First-principles data

According to r2SCAN on a learned potential's paths, migration of the Ge vacancy in ZrSi2-type Ge2Hf (path: the easiest) has a migration barrier of 0.14 eV. At the r2SCAN level, diffusion of the In_{Ta}-V_{Ta} complex in WC-type NTa (No. 187) shows a migration barrier (within the (0 0 1) plane) of 4.06 eV, a top of the highest hop in which the guest moves of 1.73 eV and a upper bound on the migration barrier (in all three dimensions) of 4.19 eV. According to RPA+ on HSE06's orbitals, C migration by the interstitial mechanism in Si2N2O (orthorhombic, charge -2) (remark: this method missed its lab check) has a migration barrier (along [0 0 1]) of 2.11 eV. According to r2SCAN, migration of the O interstitial in fcc Ir (No. 225) has a migration barrier (in all three dimensions) of 2.55 eV. According to r2SCAN+rVV10 on a learned potential's paths, La migration by the vacancy mechanism in La5Bi3 (P63/mcm) (path: the easiest) has a migration barrier of 0.97 eV. At the HSE06 level, migration of the Si interstitial in ordered zinc-blende In0.5Ga0.5As (q = +2) shows a migration barrier (within the (0 0 1) plane) of 0.89 eV. At the HSE06 level, migration of the H interstitial in bulk 2H-MoS2 (q = +1) (remark: this method missed its lab check) shows a migration barrier (within the (0 0 1) plane) of 0.29 eV. At the HSE06 level, migration of the Sb interstitial in tetragonal OSn (No. 129) (q = +1) shows a migration barrier (within the (0 0 1) plane) of 0.53 eV. At the RPA+ on r2SCAN's orbitals level, Zn migration by the vacancy mechanism in AlN (wurtzite, on Al's site, paired with a vacancy of Al, charge -4) (remark: The guest and the vacancy have formal charges of one sign, so they may repel, and be kept together only by the definition; this method missed its lab check) shows a migration barrier (within the (0 0 1) plane) of 2.35 eV. At the HSE06 level, diffusion of the Al_{Ge}-V_{Ge} complex in rutile GeO2 (No. 136) (q = -5) (remark: The guest and the vacancy have formal charges of one sign, so they may repel, and be kept together only by the definition) shows a migration barrier (along [1 -1 0]) of 2.62 eV and a top of the highest hop in which the guest moves of 1.98 eV. According to RPA+ on r2SCAN's orbitals, diffusion of the Sc_{Mg}-V_{Mg} complex in rock-salt MgO (q = -1) (remark: this method missed its lab check) has a migration barrier (in all three dimensions) of 3.00 eV. According to HSE06, migration of the Ga interstitial in zinc-blende InP (q = +1) has a migration barrier (in all three dimensions) of 1.14 eV. According to HSE06, Zn migration by the interstitial mechanism in Si3N4 (β-phase, charge 0) (remark: this method missed its lab check) has a migration barrier (along [0 0 1]) of 0.02 eV. According to HSE06, N migration by the vacancy mechanism in SiC (4H, on Si's site, paired with a vacancy of Si, charge +1) (remark: In r2SCAN a form with the empty site further from the guest, or the host further rearranged, lies up to 0.9 eV below the lowest compact form; In r2SCAN the search met a form with two or more host atoms on other elements' sites, 7.3 eV under the path's top; The program warned of excitonic_instability at the lowest form or on the highest hop, so an electronic state may not be the lowest; At the highest saddle the closed shell isn't the lowest electronic state; In earlier runs, with structures that HSE06 relaxed itself, its barrier was 7.64 eV, so r2SCAN's may not suit this or the later methods; this method missed its lab check) has a migration barrier (within the (0 0 1) plane) of 7.28 eV. At the RPA+ on HSE06's orbitals level, V migration by the interstitial mechanism in BN (zinc-blende, charge +2, unpaired electrons: 3) (remark: If the spin changes on the way, to 1 unpaired electrons, the barrier in r2SCAN could be as low as 1.42 eV; If the spin changes on the way, to 1 unpaired electrons, the barrier in HSE06 could be as low as 1.44 eV; this method missed its lab check) shows a migration barrier (in all three dimensions) of 2.17 eV. At the r2SCAN level, diffusion of the Sc_{Ga}-V_{Ga} complex in β-Ga2O3 (No. 12) (q = -3) (remark: r2SCAN's barrier changed by -0.47 eV from the smaller supercell to the larger, so it may not be converged in the cell's size) shows a migration barrier (along [0 1 0]) of 1.84 eV, a top of the highest hop in which the guest moves of 1.84 eV, a upper bound on the migration barrier (within the (0 0 1) plane) of 2.89 eV and a upper bound on the migration barrier (in all three dimensions) of 3.17 eV.